Calculated properties

Compound  Space group  System  Functional  Remark  Result  observed
trigonal Zn$_3$STe$_2$  P3m1, No. 156  -  MACE-MPA-0 (machine-learned potential)  -  volume 26.6 Å3/atom  -
orthorhombic Mn$_3$Au$_5$  Cmmm, No. 65  at 6 GPa  SOGGA  -  DOS near E$_F$ (about ±0.2 eV) 0.511 states/eV per atom; degree of spin polarisation around E$_F$ -36.20 %; maximum site-projected spin moment 3.926 μ_B  -
cubic Cr$_2$Ru  Fd$\bar{3}$m, No. 227  -  RPA@r2SCAN  -  E$_f$ 0.06 eV/atom  -
tetragonal Au$_5$Zn$_3$  P4/mmm, No. 123  -  r2SCAN+D4  -  volume 15.9 Å3/atom  -
monoclinic C$_{18}$H$_{10}$Cl$_2$As$_2$  P2$_1$/c, No. 14  -  r2SCAN+D3(BJ)  -  volume 12.3 Å3/atom  -
rhombohedral Mg$_2$NiCu$_3$  R$\bar{3}$m, No. 166  -  EAM (force field)  -  B$_0$ 113 GPa  -
tetragonal BaAuZn$_2$Ga  I4mm, No. 107  -  r²SCAN  -  E$_f$ -0.46 eV/atom  -
Sc3CrN4  P2/c  -  r²SCAN  not the ground state  volume 10.8 Å3/atom  -
UNiP2  P4/nmm  -  r²SCAN  -  DOS near E$_F$ (about ±0.2 eV) 0.803 states/eV per atom; degree of spin polarisation around E$_F$ 72.65 %; maximum site-projected spin moment 2.111 μ_B  -
rhombohedral Ca$_2$BiI  R$\bar{3}$m, No. 166  -  LDA  -  theoretical smallest direct gap 1.084 eV  -
orthorhombic Sc$_4$CoCu$_3$  Pmm2, No. 25  -  PBEsol  -  E$_f$ -0.25 eV/atom  -
monoclinic PbZnSn$_2$SeS$_3$  Cm, No. 8  -  r²SCAN  doubtful: it includes the strain energy of another functional's geometry  E$_f$ -0.50 eV/atom  -
tetragonal NbCrPt$_6$  P4/mmm, No. 123  -  MACE-MPA-0 (machine-learned potential)  without LO-TO splitting  maximum zone-center phonon frequency (no LO-TO splitting) 202 cm⁻¹  -
AlB2-type tantalum diboride  -  -1.5% uniaxial strain along [0001], other dimensions held  HSE06  -  theoretical bandgap energy 0.00 eV  unstrained TaB2 (P6/mmm): band gap = 0 eV (metallic, no gap)
cubic MgTiIrAl  F$\bar{4}$3m, No. 216  -  HSE06  -  E$_f$ -0.80 eV/atom  -
Ir8Cu  I4/mmm  -  PBEsol  -  second-order elastic constant C$_{33}$ 568.8 GPa; second-order elastic constant C$_{44}$ 212.5 GPa; ν$_H$ 0.276; v$_L$ (polycrystal) 5.296 km s⁻¹; transverse elastic wave velocity in the polycrystal 2.945 km s⁻¹; Debye temperature from elastic constants 406.5 K  -
monoclinic copper cadmium germanium selenide  C2, No. 5  -  r²SCAN  -  volume 23.2 Å3/atom  -
orthorhombic Ba$_2$CdBi$_2$  Cmc2$_1$, No. 36  -  PET-OMat-S (machine-learned potential)  without LO-TO splitting  maximum zone-center phonon frequency (no LO-TO splitting) 107 cm⁻¹  -
monoclinic ordered Hf$_{0.25}$Zr$_{0.75}$Si$_2$  Cm, No. 8  Cm order  PBEsol  -  DOS near E$_F$ (about ±0.4 eV) 0.263 states/eV per atom  -
monoclinic Ag$_2$ZnS$_2$  P2$_1$/c, No. 14  -  PET-OMAD-S (machine-learned potential)  -  B$_0$ 76 GPa  -
Pb2MgSbBi  Cmc21  -  r²SCAN  -  lowest optical phonon frequency at Γ (imaginary shown as negative) 25.14 cm⁻¹  -
Sr2ScCuO6  Fm-3m  -  MACE-MPA-0 (machine-learned potential)  -  volume 12.4 Å3/atom  -
monoclinic BaSrMgLaTe$_4$  P2/m, No. 10  -  PBEsol  -  volume 33.6 Å3/atom  -
tetragonal NbWAu$_8$  P4/m, No. 83  on the lattice of NbWPd8  r²SCAN  -  mean NN distance 2.724 Å; Au-site bond length averaged over the 12 nearest neighbours 2.776 Å  -
orthorhombic Cd$_3$Hg$_2$Se$_4$Te  Imm2, No. 44  -  GW (G₀W₀@HSE06)  -  theoretical bandgap energy 0.70 eV  -
orthorhombic Ge$_2$Si$_{11}$C  Imm2, No. 44  +2.4% biaxial strain in the (100) plane  AM05  -  DOS near E$_F$ (about ±0.4 eV) 0.073 states/eV per atom  -
CdClI  C2/m  -  PBEsol+D3(BJ)  -  theoretical bandgap energy 2.61 eV  -
monoclinic Li$_2$MgSnS$_4$  Pc, No. 7  -  r²SCAN  -  harmonic mean of the directional hole effective masses 0.842 m_e  -
orthorhombic V$_2$CrSi$_6$  C222, No. 21  -  PBEsol  -  volume 12.2 Å3/atom  -
tetragonal MgMnSi  P4/nmm, No. 129  +1.2% uniaxial strain along [001]  PET-OMat-S (machine-learned potential)  -  volume 15.6 Å3/atom  -
orthorhombic Ti$_2$Cr$_2$CN$_3$  Cmm2, No. 35  +1% uniaxial strain along [001]  r²SCAN  -  net spin moment 0.00 μ_B/atom  -
cubic TaMoNiAl  F$\bar{4}$3m, No. 216  -  SOGGA  -  DOS near E$_F$ (about ±0.2 eV) 0.499 states/eV per atom; average v$_F$ 2.409 10⁵ m/s; Voigt–Reuss–Hill shear modulus 75.68 GPa; isotropic Young's modulus in the Voigt–Reuss–Hill (VRH) scheme 202.0 GPa; second-order elastic constant C$_{11}$ 297.3 GPa; second-order elastic constant C$_{12}$ 156.5 GPa  -